Calculated properties

With transition-state theory on rev-vdW-DF2//r2SCAN+rVV10, we obtain for the reaction RuO4 → RuO4* (in which the surface's Si-N bond parts) at a full inhibitor layer of benzenethiol (bound by PhSH + NH2* → C6H5S* + NH3; 3.4 per nm²), less one molecule per cell, on amorphous Si₃N₄, surface groups: 4.3 NH₂/nm² + 4.3 NH/nm² (1.16 nm² supercell, gas pressure 10 Pa) (remark: not checked against measurements; a higher saddle may lie on the way; from a constrained structure, not a true saddle; its edge-sharing tetrahedra may be unusually reactive; one patch of a glass that a learned potential made; the slab has a lower form; with estimated vibrations) a log10 of the rate constant from the adsorbed state in s⁻¹ at 250 °C of -13.3.